Simulation summary

the vapor-phase elimination of atomic H from HCN to give CN (parent molecule: hydrogen cyanide) was studied in CCSD(T)//ωB97X-D3(BJ) (remark: not checked against measurements), where its D_0 equals 5.38 eV. TiO2 (rutile) (film orientation: (101), biaxial strain: +1%, SG: P21/c) was studied in DFT-LDA (remark: not checked against measurements), where its calculated electronic band gap equals 1.8 eV. Within rev-vdW-DF2, CH3C(C)C(CH)O adsorbed on Ru(0001) is found to have a q_ads (Bader) of -0.98 e, a ΔΦ (after minus before adsorption) at one adsorbate per 1.02 nm² of 0.22 eV and an upper end of the adsorbate's harmonic vibrational spectrum of 3021 1/cm. Within r2SCAN+rVV10, tricarbonyl(trimethylenemethane)ruthenium adsorbed on a full inhibitor layer of acetylacetone (enol) (bound by Hacac + OH* → C5H7O2* + H2O; 3.3 per nm²) on a-HfO2 slab with 6.7 surface OH per nm² (supercell area of 1.19 nm²) (remark: one patch of a glass that a learned potential made) is found to have a shortest adsorbate–surface O–H distance (O of the adsorbate, H of the surface) of 2.13 angstrom, a vertical distance of the precursor's Ru above the undisturbed layer's highest heavy atom of 1.8 angstrom and a Bader charge of the adsorbate of -0.02 e. an isolated neutral Cr–La atom pair (lowest potential curve found, separated-atom asymptote set to zero) was studied in scalar-relativistic PBE0 (remark: not checked against measurements), where its interatomic potential at 1.3 Å equals 34.80 eV, its interatomic potential at 1.4 Å equals 21.15 eV, its interatomic potential at 1.5 Å equals 12.51 eV, its interatomic potential at 1.6 Å equals 7.031 eV, its interatomic potential at 1.8 Å equals 1.353 eV and its interatomic potential at 2 Å equals -0.393 eV. Within DD-PBE0 on HSE06 geometries, Mn on Zn's site in wurtzite ZnO (P63mc) (charge +2, spin 3/2, about Cs symmetry, nucleus: Zn with 4 O at 1.93 to 2.13 Å, 3.32 Å from the atom with the most spin, mean of 2 alike) is found to have a quadrupole coupling constant of ⁶⁷Zn of 25.6 MHz and a net spin within the atom's Voronoi cell of 0.004 electrons. One Ar atom in OSG network (SiCOH) of composition Si27C18O45H54 with 1.5 silicon atoms per CH3 group (lowest-energy site in one cell, centered 2.71 Å from the nearest atom of the pristine glass, shortest contact Ar–H 2.83 Å) was studied in PBE0-D3(BJ) on r2SCAN+rVV10 geometries (remark: not checked against measurements; the glass is a bond-switching model), where its E_sol (vs. free gas, < 0 if bound) equals -0.12 eV. the aqueous conversion of [Ga(C7H5O2)(H2O)5]²⁺ (octahedral, singlet, ligand bound by 1 carboxyl O) to [Ga(C7H5O2)(H2O)4]²⁺ (octahedral, singlet, ligand bound by 2 carboxyl O) (balanced by liquid water; ligand, in any protonation state: benzoate) was studied in LC-ωPBE-D3(BJ)/SMD//B3LYP-D4 with no outer waters (remark: not checked against measurements), where its standard Gibbs energy change at 25 °C equals 15.5 kJ/mol. a free-standing (110) slab of polar orthorhombic (Pca21) Hf0.5Zr0.5O2 with 3 cation layers (P ∥ c, alternating Hf/Zr planes, unpassivated) was studied in r2SCAN+rVV10 (remark: not checked against measurements; it may have no barrier to the lower form; only metastable), where its eff. coordination no., cation layer 1 from the higher-vacuum-level side equals 4.5, its eff. coordination no., cation layer 2 from the higher-vacuum-level side equals 6.7 and its eff. coordination no., cation layer 3 from the higher-vacuum-level side equals 5.3. Within r2SCAN-D4/SMD//B3LYP-D4, the aqueous cleavage of the Si-O bond of Si(OH)3-OSiH3 (a cluster model of SiO2) by HF (3 further explicit waters, etchant at 1 mol/L, associative path) (remark: this method missed its lab check; the change with temperature is unreliable) is found to have a log₁₀(k_TST/s⁻¹) per bond (80 °C, [etchant] = 1 M) of 4.0. Within LC-ωPBE-D3(BJ)/SMD//B3LYP-D4, NH2OH + SiH2(SiH3)2 → SiH(ONH2)(SiH3)2 + H2 (in water) (1 M undissociated species in pure water, implicit solvent only) (remark: checked against only a few measurements) is found to have a ΔG_rxn at 25 °C of -29.1 kJ/mol. Within transition-state theory on optB88-vdW//r2SCAN+rVV10, the reaction O-H* + AlMe2(OiPr) → O-AlMe2* + iPrOH (AlMe2(OiPr) = isopropoxodimethylaluminium) at a full inhibitor layer of aniline (bound by aniline + OH* → C6H6N* + H2O; 4.5 per nm²) on amorphous Al2O3 with 7.2 OH per nm² (1.11 nm² cell, gas at 10 Pa) (remark: not checked against measurements; a higher saddle may lie on the way; one patch of a glass that a learned potential made; the slab has a lower form; with estimated vibrations) is found to have a log10(k/s⁻¹) from the adsorbed state at 250 °C of -18.7.